## SF6 on unpassivated, bare Ir(111), molecular adsorption, coverage 0.98 nm⁻²
r2SCAN+rVV10 results
remark: this method missed its lab check; at best metastable, as a reacted form is lower in r2SCAN+rVV10
adsorption energy (negative if bound): -0.31 eV

## fluorine adatom on Si-terminated IrSi(011) (axes chosen so that b < a < c)
rev-vdW-DF2 results
remark: this method missed its lab check
adsorption energy (negative if bound): -5.52 eV
formation energy (against HF(g) and H2(g)): -1.63 eV

## Cr(CO)6 on a Si(100)-(2×1) slab whose dimers each hold one OH and one H, with all OH on the same side of the row, molecular adsorption, coverage 0.85 nm⁻²
HSE06-D3//r2SCAN+rVV10 results
remark: not checked against measurements; the clean slab may have lower forms
adsorption energy (negative if bound): -0.59 eV

## amorphous SiO2 bearing 4.1 Si-CH3 per nm², with adsorbed B2H6, molecular adsorption, coverage 0.69 nm⁻²
rev-vdW-DF2//r2SCAN+rVV10 results
remark: not checked against measurements; one small patch, and a learned potential made the glass
adsorption energy (negative if bound): -0.34 eV

## MoCl4 adsorbed on Mo(110) precovered with 7.1 CH3 per nm², 1.12 nm² cell
r2SCAN+rVV10//rev-vdW-DF2 results
remark: the same calculation in rev-vdW-DF2 missed its lab check on clean surfaces
adsorption energy (negative if bound): -2.42 eV

## CH3OH on Si-terminated RhSi(011) (MnP prototype, axes b < a < c)
rev-vdW-DF2 results
remark: this method missed its lab check
adsorption energy (negative if bound): -0.90 eV
formation energy (against CH4(g), H2O(g) and H2(g)): 0.28 eV

## clean InP(110) with adsorbed SF6, molecular adsorption, coverage 0.68 nm⁻²
HSE06-D3//r2SCAN+rVV10 results
remark: the same calculation in r2SCAN+rVV10 missed its lab check; at best metastable, as a reacted form is lower in r2SCAN+rVV10
adsorption energy (negative if bound): -0.29 eV

## PH3 adsorbed on 4H-SiC(0001), with one OH on each top Si atom, coverage 1.02 per nm², intact
HSE06-D3//r2SCAN+rVV10 results
remark: not checked against measurements; an idealized termination
adsorption energy (negative if bound): -0.23 eV